zinc blende Si₀.₅Ge₀.₅, Zn substituting for Si (Zn_Si), an ordered alloy, charge 0, spin 1, about C3v symmetry, nucleus: Ge with 3 Si at 2.37 to 2.40 Å and 1 Zn at 2.46 Å, with the most spin, mean of 3 alike
functional: HSE06 hybrid DFT
remark: probably depends on the cell's size; the isotropic part lacks core polarization
smallest-magnitude principal value of the ⁷³Ge hyperfine tensor: -6.22 MHz
intermediate-magnitude principal value of the ⁷³Ge hyperfine tensor: -6.85 MHz
principal ⁷³Ge HFCC of greatest magnitude: -21.0 MHz